First-principles data

formula & method & net spin moment [μB/atom] \\
\hline
pilsenite (Bi4Te3) & r2SCAN+rVV10 & 0.0 \\